Calculated properties

HSE06+D3(BJ)//r2SCAN+rVV10 run on a 6-atom Nb cluster on bare Si(100), with buckled dimers (p(2×2)), lowest form found, unreacted with the surface (remark: the same calculation in r2SCAN+rVV10 missed its lab check; an atom lies within the surface; rests on an intact structure that is metastable against reacting with the surface; the flat form isn't level) finished: cluster binding energy per atom with respect to atoms in vacuum (> 0 if bound) = 6.24 eV, E_4 + E_2 − EN (adsorbed clusters, N the total number of atoms) = 0.89 eV
rev-vdW-DF2 run on 5-atom Nb cluster on the bare m-HfO2(-111) surface, lowest form found, unreacted with the surface (remark: the same calculation in r2SCAN+rVV10 missed its lab check; the program warned about an electronic state) finished: cluster binding energy per atom with respect to atoms in vacuum (> 0 if bound) = 5.43 eV
GGA-PBEsol run on cluster of 6 Nb atoms on a WS2 monolayer, lowest form found, unreacted with the surface (remark: the same calculation in r2SCAN+rVV10 missed its lab check; the program warned about an electronic state) finished: cluster binding energy per atom with respect to atoms in vacuum (> 0 if bound) = 5.44 eV
GGA-PBEsol run on Mn5 cluster on defective freestanding 1L-MoS2, with 1 of every 16 top-face S atoms missing, lowest form found, unreacted with the surface (remark: the same calculation in r2SCAN+rVV10 missed its lab check; rests on an intact structure that is metastable against reacting with the surface) finished: cluster binding energy per atom with respect to atoms in vacuum (> 0 if bound) = 3.09 eV
HSE06+D3(BJ)//r2SCAN+rVV10 run on Sb_2 cluster on a 1T-PtSe2 monolayer, lowest form found, unreacted with the surface (remark: the same calculation in r2SCAN+rVV10 missed its lab check) finished: cluster binding energy per atom with respect to atoms in vacuum (> 0 if bound) = 1.87 eV
r2SCAN+rVV10 run on 2-atom Co cluster on the bare m-WO3(001) surface, lowest form found, unreacted with the surface (remark: this method missed its lab check; an atom lies within the surface) finished: cluster binding energy per atom with respect to atoms in vacuum (> 0 if bound) = 3.75 eV